YZrAl₂ in Pmmm
functional: r2SCAN meta-GGA
worst-axis ρ_0λ: 22.7 ×10⁻¹⁶ Ω m²

KAg₂ in P6₃/mmc
functional: r2SCAN meta-GGA
average volume of potassium atoms by Bader partitioning: 19.9 Å³
average volume of silver atoms by Bader partitioning: 26.2 Å³

CsYCdSe3 in Cmcm
functional: r2SCAN+rVV10
theoretical volume deformation potential of the minimum direct band gap: -1.04 eV
modulus of hydrostatic compression: 25.7 GPa

La₇Br₁₂Cl in R-3
functional: r2SCAN+rVV10
B_0: 28 GPa

C₁₀H₁₁N₃O₂S in Cc
functional: r2SCAN+rVV10
density of states effective mass for electrons: 5.7 mₑ
conduction band effective density of states N_c at 300 K: 3.5e+20 per cm³
ΔE to next CB: 0.06 eV
hole effective mass m_h*: 9.8 mₑ
density-of-states mass m_d* for holes: 13 mₑ
effective valence band density of states (300 K): 1.2e+21 per cm³

ScNiAl4 in Pmma
functional: r2SCAN meta-GGA
unscreened Drude plasma energy: 3.32 eV
smallest eigenvalue of the unscreened plasma frequency tensor: 2.98 eV
lowest volume plasmon energy E_p: 15.72 eV
negative of the ratio of the real to the imaginary part of the permittivity at 633 nm: 0.13
total solar absorptance of an opaque surface: 38 %
luminous transmittance of a 10 nm thick film: 15 %

Co₂Pt₉Cu in P4/mmm
functional: r2SCAN meta-GGA
logarithmic volume derivative of the magnetic moment: 0.40
modulus of hydrostatic compression: 243 GPa

TiNb₅Mn₆ in Immm
functional: r2SCAN meta-GGA
small-sphere absorption in water over the 400–700 nm range: 6.8 μm²/μm³
small-sphere absorption in water over the 700–1350 nm range: 2.3 μm²/μm³

Ca₃Mg₇Zn₂ in R-3m
functional: r2SCAN meta-GGA
electric field gradient V_zz at Zn: -3.51 ×10²¹ V/m²
zinc electric field gradient (EFG) asymmetry parameter: 0.00
Zn quadrupolar coupling magnitude: 10.4 MHz
highest NQR transition frequency for Zn: 3.11 MHz

Ca3Zn2Ga4 in C2/m
functional: r2SCAN meta-GGA
perceptual lightness L*: 80
redness (a*): -1
b* (CIELAB color): 5
C*: 5

Lu₃Pd₂Ga₉ in Immm
functional: r2SCAN meta-GGA
number of electrons in occupied 5d states per Lu atom: 2.2
band center ε_5d − E_F of occupied Lu states: -3.35 eV
number of electrons in occupied 4f states per Lu atom: 14
band center ε_4f − E_F of occupied Lu states: -5.69 eV
number of electrons in occupied 4d states per Pd atom: 9.2
band center ε_4d − E_F of occupied Pd states: -4.14 eV

BaCaMgSbAs in Cmc2₁
functional: r2SCAN with spin–orbit coupling
spin-splitting energy ΔE (VB): 37 meV
k-linear spin-splitting coefficient of the valence band: 0.56 eV Å
energy separation of the spin-split conduction bands: 0.00 meV